Computed values

zinc-blende SiGe in F-43m, Pt on Si's site, an ordered alloy, net spin 1 μB at charge -1 and 0 μB at charge -2 / HISS (remark: the same atoms are lower as another defect; the spin is unsure) / configuration-coordinate difference ΔQ between the q = -1 and q = -2 equilibrium geometries: 3.22 amu^½ Å / maximum atomic displacement between charge states -1 and -2: 0.16 Å
amorphous ternary oxide containing indium and gallium in a mole ratio of 3 to 1, In atom (bonded to 6 O; to 5 O without the defect; 3.34 Å from the defect) at interstitial H (charge -1; as H on metal; nearest metals Ga at 1.5 Å, In at 2.3 Å, In at 2.5 Å, In at 3.3 Å and Ga at 3.4 Å) / LAK on r²SCAN geometries (remark: such values missed their lab check, which had only other elements; a learned potential made the glass; usually not the lowest form at this charge; includes a lasting rearrangement of the glass) / ¹¹⁵In quadrupole coupling C_Q (eQV_zz/h): -226 MHz
wurtzite AlN with Y on 8.33% of the cation sites, (0001) film at -2% biaxial strain, one quasi-random Al44Y4N48 cell, single domain / LDA (remark: not checked against measurements) / piezoelectric coefficient e33: 1.45 C m⁻² / piezoelectric coefficient e31: -0.81 C m⁻² / piezoelectric coefficient e15: -0.55 C m⁻² / e31,f: -1.32 C m⁻²
hydroxylated α-Al2O3(0001) with 15.3 bridging OH/nm², reaction O-H* + Ta(NMe2)5 → O-Ta(NMe2)4* + HNMe2 (first ligand exchange), surface supercell of 1.37 nm² / rev-vdW-DF2//r²SCAN+rVV10 (remark: not checked against measurements) / adsorption energy prior to reaction, negative for binding: -0.75 eV / energy of the separated products relative to the separated reactants, at the best site found: -0.75 eV / ΔE_rxn from the separated reactants to the adsorbed products, prior to desorption: 0.46 eV
the 180° domain wall on (100) in polar orthorhombic (Pca21) HfO2, with the tetragonal pattern kept and the polar layers in register, at +1% biaxial strain across the polar axis / LDA on r²SCAN+rVV10 geometries (remark: not checked against measurements) / wall energy: 249.6 mJ/m² / barrier for rigid one-step wall motion, O staying in its cation tetrahedron: 130.7 mJ/m²
non-crystalline Zr2Al2O7, reaction Al-O + HF → Al-F + H-O of one molecule with one Al-O bond, local environment of one typical 2 Å bond: 6 O around the attacked Al, 2 Al and 1 Zr around the leaving O, whose remaining bonds make 98° and 126° with that bond / r²SCAN+rVV10 (remark: this method missed its lab check on reaction energies; a learned potential made the glass; other bonds change too; the search is unsure in glasses with a metal; the molecule falls apart with no barrier) / ΔrG at 25 °C and gas partial pressures of 1 bar each: 0.04 eV / ΔrG at 400 °C and gas partial pressures of 1 bar each: 0.64 eV / ΔrG at 900 °C and gas partial pressures of 1 bar each: 1.43 eV
amorphous ternary oxide containing indium and zinc in a mole ratio of 1 to 1, O atom (bonded to 4 Zn; 3.41 Å from the defect) at interstitial H (charge +1; as a hydroxyl; nearest metals Zn at 2.4 Å, In at 2.5 Å, Zn at 2.6 Å, In at 2.6 Å and In at 2.7 Å) / r²SCAN (remark: not checked against measurements; a learned potential made the glass; without the cell's charged background, about 0.2 eV higher per unit of positive charge; with the core hole its sign may differ) / O 1s binding energy shift in the initial-state approximation, relative to the O mean in the pristine film: 0.27 eV / initial-state ΔBE(O 1s) vs. the same atom without the defect: -0.05 eV
(101) surface of α-cristobalite SiO2 with 4.9 Q³ silanols/nm², band of the rock of CH2 bonded to C and Si (mixed with the antisymmetric Si-O stretch of O bonded to C and Si; the higher in wavenumber of 2 such; one mode per cell) at the reacting site after the step O-H* + Si(nPr)(OMe)3 → O-Si(nPr)(OMe)2* + MeOH, simulation cell of 1.6 nm² / r²SCAN+rVV10 (remark: the product may have lower forms) / share of the assigned vibration in the band: 24 %